Calculated properties

Ta<sub>2</sub>Nb<sub>5</sub>(0001) surface (#166), 6.6-Å-thick slab / LDA (remark: doubtful: it includes the strain energy of another functional's geometry) / E<sub>surf</sub>: 3.11 J/m^2
ordered Cd<sub>0.6</sub>Hg<sub>0.4</sub>Se(11-20) surface (#160), 8.6-Å-thick slab / r2SCAN / E<sub>surf</sub>: 0.28 J/m^2
NbRu<sub>2</sub>Fe(1 1 0) surface (#123), 6.6-Å-thick slab / PBEsol / E<sub>surf</sub>: 2.52 J/m^2
VPd(1 1 0) surface (#62), 3.9-Å-thick slab / r2SCAN (remark: doubtful: the cells may be in different spin or electronic states, so their differences needn't come from the stated change) / E<sub>surf</sub>: 1.97 J/m^2
AuBiAs (P213), (001) surface, 6.6 Å film / PET-MAD-S 1.6 (machine-learned potential) / E<sub>surf</sub>: 0.48 J/m^2
Ni<sub>3</sub>Sn<sub>2</sub>(10-11) surface (#166), 8.8-Å-thick slab / LDA (remark: doubtful: it includes the strain energy of another functional's geometry) / E<sub>surf</sub>: 1.40 J/m^2
RuCo<sub>2</sub>Ni<sub>2</sub>(1 0 0) surface (#12), 7.2-Å-thick slab / SevenNet-0 (machine-learned potential) / E<sub>surf</sub>: 2.02 J/m^2
ordered W<sub>0.6</sub>Mo<sub>0.4</sub>Ge<sub>0.4</sub>Si<sub>1.6</sub>(1 1 0) surface (#12), 7.8-Å-thick slab / r2SCAN+D3(BJ)+SOC / E<sub>surf</sub>: 2.85 J/m^2
WMo2Cr (P4mm), (110) surface, 8.7 Å film / r2SCAN / E<sub>surf</sub>: 3.15 J/m^2
Ca<sub>2</sub>HgSn(1 1 0) surface (#225), 16.0-Å-thick slab / WC (remark: doubtful: it includes the strain energy of another functional's geometry) / E<sub>surf</sub>: 0.69 J/m^2
Zr<sub>6</sub>Ru<sub>5</sub>Pd(0 0 1) surface (#71), 6.9-Å-thick slab / r2SCAN / E<sub>surf</sub>: 2.17 J/m^2
Sc<sub>3</sub>HfC<sub>2</sub>Sb<sub>2</sub>(11-20) surface (#156), 8.4-Å-thick slab / r2SCAN+SOC (remark: doubtful: it includes the strain energy of another functional's geometry) / E<sub>surf</sub>: 1.51 J/m^2
Rb<sub>2</sub>AgRhCl<sub>6</sub>(11-20) surface (#164), 10.4-Å-thick slab / PBEsol (remark: doubtful: this method may have relaxed the cell to another structure than the given one) / E<sub>surf</sub>: 0.16 J/m^2
TaCoNiAl(1 1 0) surface (#216), 8.3-Å-thick slab / r2SCAN / E<sub>surf</sub>: 2.15 J/m^2
Ti<sub>3</sub>Ge(1 0 0) surface (#63), 9.0-Å-thick slab / r2SCAN / E<sub>surf</sub>: 2.44 J/m^2
BeCd<sub>3</sub>Te<sub>4</sub>(1 0 0) surface (#121), 12.5-Å-thick slab / PBEsol / E<sub>surf</sub>: 0.72 J/m^2